First-principles data

Ge₂As₂Te₅ (P3̄m1)
functional: r2SCAN+rVV10
density: 6.28 g/cm³
energy above competing phases: 29 meV/atom
cohesive energy: 2.96 eV/atom
measured: density 6.3 g/cm³ (trigonal, X-ray density)

LaAgSb₂ (P4/nmm)
functional: r2SCAN+rVV10
density: 7.71 g/cm³
energy above competing phases: -63 meV/atom
cohesive energy: 4.11 eV/atom
states at Fermi level: 0.17 per eV per atom